* monoclinic Ga$_6$Rh (C2/c, no. 15): r²SCAN electrons per atom (filled shells, Rh 4d) 8.4, band centre from the Fermi level (filled shells, Rh 4d) -3.20 eV, electrons per atom (filled shells, Ga 4s) 1.1, band centre from the Fermi level (filled shells, Ga 4s) -6.19 eV, electrons per atom (filled shells, Ga 4p) 1.9, band centre from the Fermi level (filled shells, Ga 4p) -4.42 eV
* tetragonal SnPbSe$_2$ (P4/mmm, no. 123): r²SCAN+rVV10 sunlight absorbed by an opaque piece 47 %, daylight through a 10 nm film 12 %, width of hyperbolic range 0.00 eV, mean interband ε2 from 800 to 2500 nm 11
* tetragonal SnScY (P4/nmm, no. 129): r²SCAN plasma frequency 2.22 eV, rms Fermi velocity 2.84 ×10⁵ m/s, resistivity times mean free path 29.6 ×10⁻¹⁶ Ω m², lowest plasma frequency 2.05 eV, highest plasma frequency 2.30 eV, resistivity times mean free path along best axis 27.7 ×10⁻¹⁶ Ω m²
* tetragonal MgSe (P4$_2$/mnm, no. 136): r²SCAN+rVV10 mean electron effective mass 0.23 electron masses